DFT results

Q: What does rev-vdW-DF2 give for an ordered monolayer of the amine C18H39N (R-NH2 → RNH2*, R = octadecyl) on bare (0001) surface of α-Al2O3 (areal density 2.56 nm⁻², 1-molecule supercell) (remark: this kind of calculation missed its lab check)?
A: The monolayer thickness (from the uncoated surface's top atom to the molecules', not counting H) is 12.3 Å.

Task: estimate the rev-vdW-DF2 result for an ordered monolayer of the carboxylic acid C7H6O2 (R-COOH → RCOO* + ½ H2, R = phenyl) on pristine (110) facet of Mo (areal density 3.58 nm⁻², 1-molecule supercell) (remark: this kind of calculation missed its lab check; a carboxylate has bent over, and binds through its carbon too).
Answer: monolayer thickness (from the uncoated surface's top atom to the molecules', not counting H) 5.3 Å

Task: estimate the rev-vdW-DF2 result for an ordered monolayer of the thiol C11H24OS (R-SH → RS* + ½ H2, R = 11-hydroxyundecyl) on pristine (110) facet of W (areal density 3.54 nm⁻², 1-molecule supercell) (remark: this kind of calculation missed its lab check).
Answer: monolayer thickness (from the uncoated surface's top atom to the molecules', not counting H) 11.5 Å

Q: What does rev-vdW-DF2 give for an ordered monolayer of the silanetriol C11H24O3Si (O-H* + R-Si(OH)3 → O-Si(OH)2R* + H2O, R = undec-10-enyl) on SiO2(0001) (α-quartz, 9.7 geminal SiOH/nm²) (areal density 4.87 nm⁻², 1-molecule supercell) (remark: this kind of calculation missed its lab check; the silanes aren't cross-linked; includes a rearrangement of the surface)?
A: The monolayer thickness (from the uncoated surface's top atom to the molecules', not counting H) is 13.4 Å.

Q: What does rev-vdW-DF2 give for an ordered monolayer of the alkene C6H12 (Si-H* + R-CH=CH2 → Si-CH2CH2R*, R = butyl) on Si(111) with a full monolayer of atomic H in atop positions (areal density 3.13 nm⁻², 2-molecule supercell) (remark: this kind of calculation missed its lab check)?
A: The monolayer thickness (from the uncoated surface's top atom to the molecules', not counting H) is 6.3 Å.

Q: What does rev-vdW-DF2 give for an ordered monolayer of the phosphonic acid C4H11O3P (R-PO(OH)2 → RPO3H* + H*, R = butyl, H* on a surface anion) on adsorbate-free Cu2O(111) (areal density 4.84 nm⁻², 3-molecule supercell) (remark: this kind of calculation missed its lab check; a non-stoichiometric surface may be more stable; not every molecule is bonded to the surface; protons moved, so the layer isn't quite the equation's product; includes a rearrangement of the surface)?
A: The monolayer thickness (from the uncoated surface's top atom to the molecules', not counting H) is 7.7 Å.

Task: estimate the rev-vdW-DF2 result for an ordered monolayer of the phosphonic acid C11H25O3P (R-PO(OH)2 → RPO3H* + ½ H2, R = undecyl) on pristine (0001) facet of Ru (areal density 4.54 nm⁻², 2-molecule supercell) (remark: this kind of calculation missed its lab check).
Answer: monolayer thickness (from the uncoated surface's top atom to the molecules', not counting H) 14.3 Å

Q: What does rev-vdW-DF2 give for an ordered monolayer of the thiol C4H10S (R-SH → RS* + ½ H2, R = butyl) on pristine (111) facet of Pt (areal density 3.75 nm⁻², 1-molecule supercell) (remark: this kind of calculation missed its lab check)?
A: The monolayer thickness (from the uncoated surface's top atom to the molecules', not counting H) is 5.3 Å.

Q: What does rev-vdW-DF2 give for an ordered monolayer of the sulfonic acid C8H18O3S (R-SO3H → RSO3* + H*, R = octyl, H* on a surface anion) on pristine m-HfO2(-111) (areal density 4.58 nm⁻², 2-molecule supercell) (remark: this kind of calculation missed its lab check)?
A: The monolayer thickness (from the uncoated surface's top atom to the molecules', not counting H) is 10.6 Å.

Q: What does rev-vdW-DF2 give for an ordered monolayer of the phosphonic acid C4H11O3P (R-PO(OH)2 → RPO3H* + ½ H2, R = butyl) on bare Cu(111) (4.55 molecules per nm², 1 per cell) (remark: this kind of calculation missed its lab check)?
A: The monolayer thickness (from the uncoated surface's top atom to the molecules', not counting H) is 7.8 Å.

Q: What does rev-vdW-DF2 give for an ordered monolayer of the phosphonic acid C18H39O3P (R-PO(OH)2 → RPO3H* + ½ H2, R = octadecyl) on bare Ta(110) (5.21 molecules per nm², 2 per cell) (remark: this kind of calculation missed its lab check)?
A: The monolayer thickness (from the uncoated surface's top atom to the molecules', not counting H) is 24.3 Å.

Task: estimate the rev-vdW-DF2 result for an ordered monolayer of the alkyne C10H18 (R-C≡CH → RCC* + ½ H2, R = octyl) on bare TiN(100) (4.48 molecules per nm², 2 per cell) (remark: this kind of calculation missed its lab check).
Answer: monolayer thickness (from the uncoated surface's top atom to the molecules', not counting H) 11.3 Å